Simulation summary

Formula  Space group  Case  Method  Remark  Result
Ti₆NiAl₂  P6̄2m, #189  neutral Ti vacancy (VTi) (13-fold site), 27-atom cell, μ_i = μ_i(pure element)  r²SCAN+rVV10  doubtful: it includes the strain energy of another functional's geometry  formation enthalpy 2.96 eV
barium thiosilicate (Ba₂SiS₄)  Ama2, #40  -  SCAN  -  CBM effective mass 0.89 m_e
TaNb₈  I4/mmm, #139  -  mTASK  -  calculated E_gap 0.00 eV
ZrTa₃C₄  Pmmm, #47  -  HSE06  -  mean density of states in a window of roughly ±0.4 eV centred on E_F 0.277 states/eV per atom
TaIr2Cu  I4/mmm  -  HSE06  -  mean density of states in a window of roughly ±0.4 eV centred on E_F 0.380 states/eV per atom
iron disilicide (FeSi₂)  P4/mmm, #123  -  PBEsol  -  mean density of states in a window of roughly ±0.4 eV centred on E_F 0.409 states/eV per atom
AsP₅  -  neutral P antisite on the As site (PAs) in a sheet, supercell size: 30 atoms  PBEsol  -  calculated largest eigenvalue gap in the neighborhood of the Fermi level 0.627 eV; calculated HOMO-LUMO energy gap ΔE_HL 0.627 eV
Sc5Sb4S  I4/mmm  (110) surface, 11.4 Å film  HSE06  -  electron work function 3.92 eV